RbBiO2 (rubidium bismuth oxide) [C2/c, #15]; HSE06; calculated energy band gap 3.16 eV